Simulation summary

[r2SCAN] Rh₄Mg₂H₁₁ (I4/mmm): formation energy = -0.14 eV per atom
[r²SCAN+rVV10] AuLiCs₂Cl₆ (C2/m): formation energy = -1.59 eV per atom
[r2SCAN] Nb₂LaRb₂O₇Cl (P4/mmm): formation energy = -2.95 eV per atom
[r²SCAN+rVV10] NaSnP (P63mc): formation energy = -0.39 eV per atom
[r2SCAN] KCdInP2 (I-4m2): formation energy = -0.35 eV per atom
[PBE] VTiTe (F4̄3m): formation energy = 0.19 eV per atom
[r2SCAN] Ba2SrPb2O7 (Cm): formation energy = -2.09 eV per atom
[r2SCAN] La5Sn3C (P63/mcm): formation energy = -0.75 eV per atom
[PBEsol] Cr₂Li₅H₁₃ (C2/m): formation energy = -0.25 eV per atom
[r2SCAN] FeMn₃Se₅ (Cm): formation energy = -0.68 eV per atom
[r2SCAN] MgOsGe2 (Immm): formation energy = 0.04 eV per atom
[r²SCAN+D4] C3H3PN2 (Cm): formation energy = 0.20 eV per atom
[r2SCAN] SnLa₂O₂S₃ (Pnma): formation energy = -2.37 eV per atom
[r2SCAN] Ti₂Y₂O₅S₂ (I4/mmm): formation energy = -3.21 eV per atom
[PBE] AgBF₄ (I4₁/a): formation energy = -2.28 eV per atom
[r²SCAN+U] OsMnO₄ (P2/c): formation energy = -1.53 eV per atom